Calculated properties

The reaction HF(g) → HF(surface, split or whole) on α-quartz SiO2(10-10) with 7.6 vicinal silanols per nm², after adsorbing 1.5 HF per nm² (1.31 nm² slab cell) was studied in RPBE//r²SCAN+rVV10 (remark: not checked against measurements), where its coverage-averaged reaction energy, 0 → this coverage equals -0.40 eV and its avg. reaction energy, initial coverage 0.8 nm⁻², final coverage as stated equals -0.33 eV.
The reaction OH(surface) + HF(g) → F(surface) + H2O(g) on rearranged form of hydroxylated tetragonal SrTiO3(001), SrO-ended, with OH that bridge two Sr and lattice OH, after replacing 1.7 OH per nm² by F (1.21 nm² cell) was studied in (RPA+rSE)@PBEsol//r²SCAN+rVV10 (remark: not checked against measurements; rSE may overbind here), where its coverage-averaged reaction energy, 0 → this coverage equals -0.82 eV.
The reaction H2S(g) → S(surface) + H2(g) on clean Rh(111) surface after uptake of 8.0 S atoms/nm² (0.75 nm² slab cell) was studied in RPBE//r²SCAN+rVV10 (remark: r2SCAN+rVV10 missed its lab check; r2SCAN+rVV10's magnetism here may be an artefact), where its coverage-averaged reaction energy, 0 → this coverage equals -1.17 eV.
Within rev-vdW-DF2//r²SCAN+rVV10, the reaction HF(g) → F(surface) + 1/2 H2(g) on Si(111) with a full top-site F termination (one F per top Si atom) after adsorbing 1.7 F per nm² (1.15 nm² slab cell) (remark: r2SCAN+rVV10 missed its lab check on metals; a rebuilt layer, which a real surface needn't reach) is found to have a coverage-averaged reaction energy, 0 → this coverage of -0.50 eV.
The reaction O(surface) + 2 HCl(g) → 2 Cl(surface) + H2O(g) on initially bare amorphous Al2O3, after replacing 7.2 O per nm² by 2 Cl each (1.11 nm² cell) was studied in HSE06//r²SCAN+rVV10 (remark: not checked against measurements; a rebuilt layer, which a real surface needn't reach; one patch of a glass that a learned potential made), where its avg. reaction energy, initial coverage 5.4 nm⁻², final coverage as stated equals 0.11 eV.
The reaction N(surface) + 3 HF(g) → 3 F(surface) + NH3(g) on F-substituted GaN(0001) (5.7 N per nm² → 3 F each, F/Ga_top = 3/4) (1.05 nm² slab cell) was studied in rev-vdW-DF2//r²SCAN+rVV10 (remark: not checked against measurements; a rebuilt layer, which a real surface needn't reach; the polar slab has an unscreened field), where its coverage-averaged reaction energy, 0 → this coverage equals -2.00 eV and its avg. reaction energy, initial coverage 3.8 nm⁻², final coverage as stated equals -1.57 eV.
The reaction H(surface) + HBr(g) → Br(surface) + H2(g) on H-terminated 4H-SiC(0001) (one H per top Si) with 1.0 H per nm² replaced by Br (0.98 nm² slab cell) was studied in HSE06//r²SCAN+rVV10 (remark: r2SCAN+rVV10 missed its lab check on metals; on the hexagonally stacked one of this polytype's two terraces), where its coverage-averaged reaction energy, 0 → this coverage equals -0.69 eV.
Within rev-vdW-DF2//r²SCAN+rVV10, the reaction Cl(g) → Cl(surface) on initially bare diamond(100), with symmetric dimers (2×1), after adsorbing 7.9 Cl per nm² (1.01 nm² cell) (remark: r2SCAN+rVV10 missed its lab check on metals; r2SCAN+rVV10's magnetism here may be an artefact) is found to have a coverage-averaged reaction energy, 0 → this coverage of -3.44 eV.
The reaction HBr(g) → Br(surface) + 1/2 H2(g) on initially unpassivated InP(110) with bromine adsorbed to an areal density of 16.3 atoms/nm² (1.47 nm² slab cell) was studied in RPBE//r²SCAN+rVV10 (remark: r2SCAN+rVV10 missed its lab check on metals; a lower structure may exist; a rebuilt layer, which a real surface needn't reach), where its coverage-averaged reaction energy, 0 → this coverage equals -0.31 eV.
The reaction 1/2 H2(g) → H(surface) on clean Ag(111) surface after uptake of 6.9 H atoms/nm² (0.86 nm² slab cell) was studied in rev-vdW-DF2//r²SCAN+rVV10 (remark: r2SCAN+rVV10 missed its lab check), where its coverage-averaged reaction energy, 0 → this coverage equals 0.17 eV and its avg. reaction energy, initial coverage 4.6 nm⁻², final coverage as stated equals 0.17 eV.
Within RPBE//r²SCAN+rVV10, the reaction O(surface) + 2 HF(g) → 2 F(surface) + H2O(g) on F-bearing fluorinated hexagonal La2O3(0001), restructured, after each of 5.0 O per nm² was replaced by 2 F (1.20 nm² slab cell) (remark: not checked against measurements) is found to have a coverage-averaged reaction energy, 0 → this coverage of -1.82 eV and an avg. reaction energy, initial coverage 3.3 nm⁻², final coverage as stated of -2.13 eV.
Within RPBE//r²SCAN+rVV10, the reaction HCl(g) → HCl(surface, split or whole) on initially bare GaAs(110), after adsorbing 0.7 HCl per nm² (1.35 nm² cell) (remark: r2SCAN+rVV10 missed its lab check on metals) is found to have a coverage-averaged reaction energy, 0 → this coverage of -0.71 eV.
Within r²SCAN+rVV10, the reaction 1/2 S2(g) → S(surface) on initially bare Mo(211), after adsorbing 16.5 S per nm² (0.97 nm² cell) (remark: this method missed its lab check; a rebuilt layer, which a real surface needn't reach; r2SCAN+rVV10's magnetism here may be an artefact) is found to have a coverage-averaged reaction energy, 0 → this coverage of -2.58 eV and an avg. reaction energy, initial coverage 12.4 nm⁻², final coverage as stated of -1.50 eV.
The reaction O(surface) + 2 HCl(g) → 2 Cl(surface) + H2O(g) on initially bare Cu2O(111) after substitution of 4.8 O per nm², each by 2 Cl (1.24 nm² slab cell) was studied in r²SCAN+rVV10 (remark: not checked against measurements; a rebuilt layer, which a real surface needn't reach), where its coverage-averaged reaction energy, 0 → this coverage equals -2.33 eV and its avg. reaction energy, initial coverage 2.4 nm⁻², final coverage as stated equals -1.91 eV.
The reaction HCl(g) → HCl(surface, split or whole) on amorphous Si2N2O whose surface holds 1.7 NH2, 3.4 OH and 3.4 NH per nm², following adsorption of 5.1 HCl per nm² (1.18 nm² slab cell) was studied in RPBE//r²SCAN+rVV10 (remark: not checked against measurements; a rebuilt layer, which a real surface needn't reach; its edge-sharing tetrahedra may be unusually reactive; one patch of a glass that a learned potential made; the starting surface has a lower form), where its coverage-averaged reaction energy, 0 → this coverage equals -0.77 eV and its avg. reaction energy, initial coverage 3.4 nm⁻², final coverage as stated equals -0.63 eV.
Within rev-vdW-DF2//r²SCAN+rVV10, the reaction HCl(g) → Cl(surface) + 1/2 H2(g) on clean Au(100) surface after uptake of 0.7 Cl atoms/nm² (1.34 nm² slab cell) (remark: r2SCAN+rVV10 missed its lab check) is found to have a coverage-averaged reaction energy, 0 → this coverage of -0.44 eV.
Within rev-vdW-DF2//r²SCAN+rVV10, the reaction OH(surface) + 1/2 Cl2(g) → Cl(surface) + 1/2 O2(g) + 1/2 H2(g) on hydroxylated monoclinic ZrO2 (001) slab, 7.5 bridging OH per nm², 1.9 OH per nm² replaced by Cl (1.07 nm² slab cell) (remark: not checked against measurements) is found to have a coverage-averaged reaction energy, 0 → this coverage of 1.57 eV.
Within HSE06//r²SCAN+rVV10, the reaction O(surface) + 2 HBr(g) → 2 Br(surface) + H2O(g) on originally bare rutile-type SnO2(110) slab with 4.7 O nm⁻² removed and 2 Br added in place of each (1.29 nm² slab cell) (remark: not checked against measurements; sensitive to the slab's thickness) is found to have a coverage-averaged reaction energy, 0 → this coverage of -1.16 eV and an avg. reaction energy, initial coverage 3.1 nm⁻², final coverage as stated of 0.16 eV.
The reaction O(g) → O(surface) on Ge(100)-(2×1), with one H on each dimer atom, after adsorbing 1.6 O per nm² (1.28 nm² cell) was studied in RPBE//r²SCAN+rVV10 (remark: r2SCAN+rVV10 missed its lab check on metals; a rebuilt layer, which a real surface needn't reach), where its coverage-averaged reaction energy, 0 → this coverage equals -5.13 eV.
The reaction Cl(g) → Cl(surface) on Cl/Si0.5Ge0.5(100)-p(2×2) (buckled dimers) at 1.6 Cl nm⁻², from the clean surface (1.23 nm² slab cell) was studied in rev-vdW-DF2//r²SCAN+rVV10 (remark: r2SCAN+rVV10 missed its lab check on metals; one random arrangement of the alloy), where its coverage-averaged reaction energy, 0 → this coverage equals -3.75 eV.
The reaction NH3(g) → N(surface) + 3/2 H2(g) on clean Al(100) surface after uptake of 12.6 N atoms/nm² (1.27 nm² slab cell) was studied in RPBE//r²SCAN+rVV10 (remark: r2SCAN+rVV10 missed its lab check; a rebuilt layer, which a real surface needn't reach), where its coverage-averaged reaction energy, 0 → this coverage equals -0.82 eV.
Within r²SCAN+rVV10, the reaction I(g) → I(surface) on clean Ru(0001) surface after uptake of 5.3 I atoms/nm² (0.76 nm² slab cell) (remark: this method missed its lab check) is found to have a coverage-averaged reaction energy, 0 → this coverage of -3.84 eV.
The reaction 1/2 I2(g) → I(surface) on clean Ir(100) surface after uptake of 3.4 I atoms/nm² (1.18 nm² slab cell) was studied in RPBE//r²SCAN+rVV10 (remark: r2SCAN+rVV10 missed its lab check), where its coverage-averaged reaction energy, 0 → this coverage equals -1.67 eV and its avg. reaction energy, initial coverage 0.9 nm⁻², final coverage as stated equals -1.63 eV.
The reaction 1/2 F2(g) → F(surface) on cubic-phase TaN (100) surface, bare before adsorption, with 10.4 × 10¹⁴ F atoms/cm² adsorbed (0.77 nm² slab cell) was studied in r²SCAN+rVV10 (remark: not checked against measurements; r2SCAN+rVV10's magnetism here may be an artefact; the starting surface has a lower form), where its coverage-averaged reaction energy, 0 → this coverage equals -4.71 eV and its avg. reaction energy, initial coverage 7.8 nm⁻², final coverage as stated equals -4.52 eV.
The reaction HCl(g) → HCl(surface, split or whole) on HCl-dosed m-WO3(001), initially clean, at an uptake of 0.9 HCl nm⁻² (1.08 nm² slab cell) was studied in HSE06//r²SCAN+rVV10 (remark: not checked against measurements), where its coverage-averaged reaction energy, 0 → this coverage equals -0.22 eV.
Within rev-vdW-DF2//r²SCAN+rVV10, the reaction N(g) → N(surface) on initially bare Nb(110), after adsorbing 19.6 N per nm² (0.92 nm² cell) (remark: r2SCAN+rVV10 missed its lab check) is found to have a coverage-averaged reaction energy, 0 → this coverage of -7.64 eV.
The reaction HF(g) → F(surface) + 1/2 H2(g) on initially unpassivated ZrN(100) with fluorine adsorbed to an areal density of 14.3 atoms/nm² (0.84 nm² slab cell) was studied in rev-vdW-DF2//r²SCAN+rVV10 (remark: not checked against measurements; a rebuilt layer, which a real surface needn't reach; the slab may be too thin), where its coverage-averaged reaction energy, 0 → this coverage equals -1.67 eV.
Within r²SCAN+rVV10, the reaction F(g) → F(surface) on clean W(100) surface after uptake of 7.5 F atoms/nm² (0.80 nm² slab cell) (remark: this method missed its lab check; r2SCAN+rVV10's magnetism here may be an artefact) is found to have a coverage-averaged reaction energy, 0 → this coverage of -5.66 eV.
The reaction H(g) → H(surface) on reconstructed clean β-Si3N4(0001) surface after adsorption of 5.3 H/nm² (1.50 nm² slab cell) was studied in HSE06//r²SCAN+rVV10 (remark: not checked against measurements; a rebuilt layer, which a real surface needn't reach; its edge-sharing tetrahedra may be unusually reactive), where its coverage-averaged reaction energy, 0 → this coverage equals -3.61 eV.